r2SCAN+D3(BJ)-ATM gives P substituting for Te (next to 2 V and 1 Zr) in a sheet of ZrV2Te6 (1 in 18) (remark: doubtful: it includes the strain energy of another functional's geometry) a substitution energy E_sub of 0.73 eV.

r2SCAN+SOC predicts that substitutional lutetium on the yttrium site (3-fold site) in Y3InN2 (P63/mmc) (1 in 18) (remark: doubtful: it includes the strain energy of another functional's geometry) has a substitution energy E_sub of -0.11 eV.

r²SCAN predicts that substitutional rhenium on the ruthenium site in LiLa2RuO6 (C2/m) (1 in 4) (remark: not the ground state; doubtful) has a substitution energy E_sub of -1.78 eV.

GGA-PBEsol gives substitutional germanium on the phosphorus site in AgIn3P2Te2 (P-4m2) (1 in 8) a substitution energy E_sub of 0.77 eV.

HSE06 gives La substituting for Ba in Ba2LuTaO6 (Fm-3m) (1 in 8) (remark: doubtful: it includes the strain energy of another functional's geometry) a substitution energy E_sub of 1.44 eV.

PET-OMat-S (machine-learned potential) gives substitutional platinum on the nickel site (next to 4 Co, 4 Ir and 4 Ni) in MoIrCo3Ni3 (P-4m2) (1 in 12) a substitution energy E_sub of -0.05 eV.

GGA-PBEsol predicts that Au substituting for Ge (next to 3 Se and 3 Te) in Sn2Ge2SeTe3 (R3m) (1 in 8) has a substitution energy E_sub of 0.63 eV.

r2SCAN+rVV10 gives substitutional niobium on the lead site in B1 PbTe (1 in 16) (remark: doubtful) a substitution energy E_sub of 1.68 eV.